When an O atom (bonded to 3 In and 1 Ga; 3.53 Å from the defect) at interstitial H (charge -1; as a hydroxyl; nearest metals Zn at 2.4 Å, In at 2.7 Å, In at 3.1 Å, Ga at 3.1 Å and Ga at 3.2 Å) in a-InGaZnO (In:Ga:Zn = 4:1:1) is calculated with r2SCAN meta-GGA (remark: such values missed their lab check; a learned potential made the glass; it may ionize in a larger cell; metals trap two of the electrons, and in HSE06 such forms are almost never as stable as charge +1; includes a lasting rearrangement of the glass), the quadrupole coupling C_Q of ¹⁷O is -2.49 MHz and the field-gradient asymmetry η is 0.70.
We ran r2SCAN meta-GGA on an O atom (bonded to 2 Ga and 1 Zn; 3.79 Å from the defect) at interstitial H (charge -1; as H on metal; nearest metals Zn at 1.7 Å, Ga at 1.9 Å, Zn at 2.1 Å, Ga at 2.4 Å and Zn at 2.9 Å) in a-InGaZnO (In:Ga:Zn = 1:3:6) (remark: such values missed their lab check; a learned potential made the glass; usually not the lowest form at this charge) and found that its quadrupole coupling C_Q of ¹⁷O is 4.72 MHz and its field-gradient asymmetry η is 0.60.
We ran HSE06 on r2SCAN geometries on an O atom (bonded to 1 In and 2 Ga; 3.52 Å from the defect) at interstitial H (charge -1; as H on metal; nearest metals Zn at 1.7 Å, In at 2.0 Å, Ga at 3.0 Å, In at 3.3 Å and Zn at 3.4 Å) in a-InGaZnO (In:Ga:Zn = 3:2:1) (remark: such values missed their lab check; a learned potential made the glass; usually not the lowest form at this charge; includes a lasting rearrangement of the glass) and found that its quadrupole coupling C_Q of ¹⁷O is 4.91 MHz.
When an O atom (bonded to 2 In, 1 Ga and 1 Zn; 3.25 Å from the defect) at an O vacancy holding two H (charge +2; as one H on metal and a hydroxyl; the missing O was bonded to 3 In and 1 Zn; nearest metals Zn at 1.9 Å, In at 2.1 Å, In at 2.2 Å, Ga at 3.7 Å and In at 3.8 Å) in a-InGaZnO (In:Ga:Zn = 2:1:2) is calculated with HSE06 on r2SCAN geometries (remark: such values missed their lab check; a learned potential made the glass; the sign means little, as η is near 1), the quadrupole coupling C_Q of ¹⁷O is -2.92 MHz.
We ran r2SCAN meta-GGA on an O atom (bonded to 1 Ga and 3 Zn; 2.96 Å from the defect) at an O vacancy holding one H (charge +1; as H on metal; the missing O was bonded to 1 Ga and 2 Zn; nearest metals Ga at 1.7 Å, Zn at 2.0 Å, Zn at 2.1 Å, Ga at 3.0 Å and Zn at 3.4 Å) in amorphous GaZnO_x (Ga/Zn = 1/2) (remark: such values missed their lab check; a learned potential made the glass) and found that its quadrupole coupling C_Q of ¹⁷O is -1.45 MHz and its field-gradient asymmetry η is 0.34.
When an O atom (bonded to 1 In, 1 Ga and 1 Zn; 3.28 Å from the defect) at an O vacancy holding one H (charge -1; as H on metal; the missing O was bonded to 1 In, 1 Ga and 2 Zn; nearest metals Ga at 2.0 Å, Zn at 2.1 Å, Zn at 2.1 Å, In at 2.5 Å and Ga at 3.3 Å) in a-InGaZnO (In:Ga:Zn = 3:1:2) is calculated with r2SCAN meta-GGA (remark: such values missed their lab check; a learned potential made the glass; it may ionize in a larger cell; metals trap two of the electrons, and in HSE06 such forms are almost never as stable as charge +1), the quadrupole coupling C_Q of ¹⁷O is 3.24 MHz and the field-gradient asymmetry η is 0.71.
When an O atom (bonded to 2 In and 1 Ga; 2.98 Å from the defect) at interstitial H (charge -1; as H on metal; nearest metals Ga at 1.5 Å, In at 2.5 Å, Ga at 2.6 Å, Ga at 3.1 Å and In at 3.4 Å) in amorphous In-Ga oxide (In:Ga = 2:1) is calculated with LAK on r2SCAN geometries (remark: such values missed their lab check; a learned potential made the glass; usually not the lowest form at this charge; includes a lasting rearrangement of the glass), the quadrupole coupling C_Q of ¹⁷O is 4.69 MHz.
When an O atom (bonded to 2 In and 2 Zn; 3.03 Å from the defect) at interstitial H (charge +1; as a hydroxyl; nearest metals Zn at 2.3 Å, Zn at 2.3 Å, Zn at 2.6 Å, In at 2.6 Å and In at 2.8 Å) in amorphous InZnO_x (In/Zn = 1/1) is calculated with HSE06 on r2SCAN geometries (remark: such values missed their lab check; a learned potential made the glass), the quadrupole coupling C_Q of ¹⁷O is -2.13 MHz.
We ran r2SCAN meta-GGA on an O atom (bonded to 2 In and 2 Zn; 3.24 Å from the defect) at an O vacancy (charge +2; the missing O was bonded to 3 In; nearest metals In at 2.3 Å, In at 2.7 Å, In at 2.8 Å, Zn at 2.9 Å and Zn at 3.0 Å) in amorphous InZnO_x (In/Zn = 2/1) (remark: such values missed their lab check; a learned potential made the glass; includes a lasting rearrangement of the glass) and found that its quadrupole coupling C_Q of ¹⁷O is 1.02 MHz and its field-gradient asymmetry η is 0.24.
We ran LAK on r2SCAN geometries on an O atom (bonded to 4 Zn; 3.50 Å from the defect) at interstitial H (charge -1; as a hydroxyl; nearest metals Zn at 2.6 Å, Ga at 2.6 Å, Zn at 2.7 Å, Zn at 2.8 Å and Ga at 2.9 Å) in amorphous GaZnO_x (Ga/Zn = 1/1) (remark: such values missed their lab check; a learned potential made the glass; metals trap two of the electrons) and found that its quadrupole coupling C_Q of ¹⁷O is -0.61 MHz.
When an O atom (bonded to 3 Ga; 2.87 Å from the defect) at an O vacancy (charge +2; the missing O was bonded to 3 Ga; nearest metals Ga at 1.9 Å, Ga at 2.2 Å, Ga at 2.9 Å, Ga at 3.0 Å and Ga at 3.2 Å) in Ga2O3 in the amorphous state is calculated with HSE06 on r2SCAN geometries (remark: such values missed their lab check; a learned potential made the glass; includes a lasting rearrangement of the glass), the quadrupole coupling C_Q of ¹⁷O is 6.82 MHz.
We ran LAK on r2SCAN geometries on an O atom (bonded to 3 Ga; 3.36 Å from the defect) at interstitial H (charge -1; as a hydroxyl; nearest metals Ga at 2.3 Å, Ga at 2.6 Å, Ga at 2.7 Å, Zn at 3.0 Å and Ga at 3.2 Å) in amorphous GaZnO_x (Ga/Zn = 5/1) (remark: such values missed their lab check; a learned potential made the glass; metals trap two of the electrons; includes a lasting rearrangement of the glass; the sign means little, as η is near 1) and found that its quadrupole coupling C_Q of ¹⁷O is -3.98 MHz.
When an O atom (bonded to 3 In and 1 Ga; to 2 In and 1 Ga without the defect; 2.60 Å from the defect) at interstitial H (charge -1; as H on metal; nearest metals In at 1.9 Å, In at 2.0 Å, Ga at 3.2 Å, Ga at 3.2 Å and In at 3.5 Å) in amorphous InGaO_x (In/Ga = 1/2) is calculated with r2SCAN meta-GGA (remark: such values missed their lab check; a learned potential made the glass; usually not the lowest form at this charge; includes a lasting rearrangement of the glass), the quadrupole coupling C_Q of ¹⁷O is 1.98 MHz and the field-gradient asymmetry η is 0.31.
When an O atom (bonded to 1 In, 1 Ga and 2 Zn; 3.62 Å from the defect) at an O vacancy holding two H (charge +2; as one H on metal and a hydroxyl; the missing O was bonded to 1 Ga and 3 Zn; nearest metals Zn at 1.8 Å, Zn at 1.9 Å, Ga at 2.2 Å, Zn at 2.9 Å and Ga at 3.3 Å) in a-InGaZnO (In:Ga:Zn = 1:3:2) is calculated with LAK on r2SCAN geometries (remark: such values missed their lab check; a learned potential made the glass), the quadrupole coupling C_Q of ¹⁷O is -1.62 MHz.
When an O atom (bonded to 1 In and 2 Ga at 1.86 to 2.15 Å) (the lower in coupling of 2 such) in amorphous InGaO_x (In/Ga = 1/1) (defect-free, quenched sample 6) is calculated with LAK on r2SCAN geometries (remark: such values missed their lab check; a learned potential made the glass), the quadrupole coupling C_Q of ¹⁷O is 4.02 MHz.
When an O atom (bonded to 1 In and 3 Zn at 1.96 to 2.12 Å) in amorphous In-Ga-Zn oxide (In:Ga:Zn = 5:1:6) (defect-free, quenched sample 5) is calculated with LAK on r2SCAN geometries (remark: such values missed their lab check; a learned potential made the glass), the quadrupole coupling C_Q of ¹⁷O is 2.00 MHz.
When an O atom (bonded to 1 In and 3 Zn; 2.17 Å from the defect) at interstitial H (charge -1; as a hydroxyl; nearest metals Zn at 2.4 Å, Zn at 2.7 Å, In at 2.7 Å, In at 2.9 Å and In at 2.9 Å) in amorphous In-Ga-Zn oxide (In:Ga:Zn = 3:1:1) is calculated with r2SCAN meta-GGA (remark: such values missed their lab check; a learned potential made the glass; metals trap two of the electrons, and in HSE06 such forms are almost never as stable as charge +1; includes a lasting rearrangement of the glass; the sign means little, as η is near 1), the quadrupole coupling C_Q of ¹⁷O is 1.14 MHz and the field-gradient asymmetry η is 0.90.
We ran r2SCAN with semicore states on an O atom (bonded to 2 In, 1 Ga and 1 Zn at 1.93 to 2.21 Å) in a-InGaZnO (In:Ga:Zn = 2:3:1) (defect-free, quenched sample 5) (remark: such values missed their lab check; a learned potential made the glass) and found that its quadrupole coupling C_Q of ¹⁷O is -2.11 MHz.
We ran r2SCAN meta-GGA on an O atom (bonded to 4 In; 2.48 Å from the defect) at an O vacancy (charge +2; the missing O was bonded to 3 In; nearest metals In at 1.9 Å, In at 2.0 Å, In at 2.2 Å, In at 3.7 Å and In at 3.9 Å) in amorphous InZnO_x (In/Zn = 5/1) (remark: such values missed their lab check; a learned potential made the glass) and found that its quadrupole coupling C_Q of ¹⁷O is 2.52 MHz and its field-gradient asymmetry η is 0.76.
We ran LAK on r2SCAN geometries on an O atom (bonded to 2 In and 2 Ga; 3.17 Å from the defect) at an O vacancy (charge +2; the missing O was bonded to 2 In, 1 Ga and 1 Zn; nearest metals In at 2.1 Å, Ga at 2.4 Å, In at 2.7 Å, Zn at 2.7 Å and In at 3.5 Å) in a-InGaZnO (In:Ga:Zn = 2:1:1) (remark: such values missed their lab check; a learned potential made the glass) and found that its quadrupole coupling C_Q of ¹⁷O is 2.58 MHz.
We ran r2SCAN meta-GGA on an O atom (bonded to 3 In; 2.44 Å from the defect) at an O vacancy (charge 0; the missing O was bonded to 2 In, 1 Ga and 1 Zn; nearest metals In at 1.4 Å, Ga at 1.7 Å, In at 2.5 Å, Zn at 2.6 Å and In at 3.5 Å) in a-InGaZnO (In:Ga:Zn = 10:1:1) (remark: such values missed their lab check; a learned potential made the glass) and found that its quadrupole coupling C_Q of ¹⁷O is 4.73 MHz and its field-gradient asymmetry η is 0.78.
We ran LAK on r2SCAN geometries on an O atom (bonded to 3 Ga at 1.89 to 1.90 Å) in a-InGaZnO (In:Ga:Zn = 1:4:1) (defect-free, quenched sample 5) (remark: such values missed their lab check; a learned potential made the glass) and found that its quadrupole coupling C_Q of ¹⁷O is 5.66 MHz.
We ran HSE06 on r2SCAN geometries on an O atom (bonded to 2 In, 1 Ga and 1 Zn; 3.49 Å from the defect) at interstitial H (charge -1; as a hydroxyl; nearest metals In at 2.5 Å, Zn at 2.6 Å, In at 2.7 Å, In at 2.7 Å and Zn at 2.8 Å) in a-InGaZnO (In:Ga:Zn = 1:2:1) (remark: such values missed their lab check; a learned potential made the glass; it may ionize in a larger cell; metals trap two of the electrons, and in HSE06 such forms are almost never as stable as charge +1; includes a lasting rearrangement of the glass; the sign means little, as η is near 1) and found that its quadrupole coupling C_Q of ¹⁷O is 2.79 MHz.
We ran r2SCAN meta-GGA on an O atom (bonded to 3 Ga; 3.03 Å from the defect) at an O vacancy holding one H (charge +1; as H on metal; the missing O was bonded to 2 Ga and 1 Zn; nearest metals Ga at 1.7 Å, Zn at 3.0 Å, Ga at 3.0 Å, Ga at 3.2 Å and Ga at 3.5 Å) in amorphous GaZnO_x (Ga/Zn = 2/1) (remark: such values missed their lab check; a learned potential made the glass; includes a lasting rearrangement of the glass) and found that its quadrupole coupling C_Q of ¹⁷O is 4.67 MHz and its field-gradient asymmetry η is 0.78.